Rh2SrO4 (Pnma); r²SCAN; shortest Rh–O distance 2.05 Å; shortest Sr–O distance 2.48 Å
Sn3In2Mg (Cmmm); r²SCAN; shortest Mg–Sn distance 3.04 Å; shortest In–Sn distance 3.12 Å